Computed values

Within r2SCAN+U shifted to the HSE06 gap, V₄Pb₃O₃F₁₉ (Cc, monoclinic) is found to have a refractive index extrapolated to infinite wavelength of 1.73, an optical permittivity ε_opt of 3.01, a 589 nm refractive index of 1.76, a Δn(λ → ∞) of 0.026, a birefringence Δn at 589 nm of 0.028 and an Abbe number of 38.
Ba2ReH7 (Fmm2) was studied in r2SCAN shifted to the HSE06 gap, where its refractive index extrapolated to infinite wavelength equals 2.08, its optical permittivity ε_opt equals 4.31, its 589 nm refractive index equals 2.19, its Δn(λ → ∞) equals 0.049, its birefringence Δn at 589 nm equals 0.097 and its E_onset (direct absorption, α = 1/μm) equals 2.62 eV.
CuLuPbSe₃ (Cmcm, orthorhombic) was studied in r2SCAN shifted to the HSE06 gap, where its refractive index extrapolated to infinite wavelength equals 3.08, its optical permittivity ε_opt equals 9.52, its 589 nm refractive index equals 3.57, its Δn(λ → ∞) equals 0.129, its birefringence Δn at 589 nm equals 0.230 and its E_onset (direct absorption, α = 1/μm) equals 2.20 eV.
Within r2SCAN+rVV10 shifted to the HSE06 gap, SnKRbS₃ (P-1, triclinic) is found to have a refractive index extrapolated to infinite wavelength of 1.99, an optical permittivity ε_opt of 3.97, a 589 nm refractive index of 2.07, a Δn(λ → ∞) of 0.112, a birefringence Δn at 589 nm of 0.125 and an Abbe number of 16.